We ran mBJ on tetragonal KNaO (space group #129) and found that its theoretical excess of the least direct gap over the band gap in mBJ is 0.08 eV.